Simulation summary

HfZrCr4 in F-43m, Mo substituting for Cr, 1 in 16
functional: vdW-DF
density of states within about 0.4 eV of the Fermi level: 0.817 states/eV per atom

GaAlBAs3 in Imm2
functional: DFT (r2SCAN)
volume: 19.6 Å³ per atom

HfTiGe in P-62m, no. 189, (10-10) slab, t_film = 18.2 Å
functional: BEEF-vdW
work function: 4.00 eV

TaPt2 in I4/mmm
functional: PET-MAD-S 1.6 (machine-learned potential)
formation energy: -0.78 eV per atom

Ir3Zn7 in C2/m, no. 12, (100) slab, t_film = 13.3 Å
functional: DFT (r2SCAN)
density of states within about 0.2 eV of the Fermi level: 0.304 states/eV per atom

Pt3Ni4Al7 in P4/mmm, no. 123
functional: hybrid DFT (HSE06)
density of states within about 0.4 eV of the Fermi level: 0.305 states/eV per atom

BaGa in P6_3/mmc, no. 194, neutral gallium antisite on the barium site, barium-rich, 24 atoms/cell
functional: hybrid DFT (HSE06)
remark: doubtful: it includes the strain energy of another functional's geometry
formation energy: 0.31 eV

Ta2NbSi3C6 in P3m1
functional: DFT (LDA)
density of states within about 0.4 eV of the Fermi level: 0.230 states/eV per atom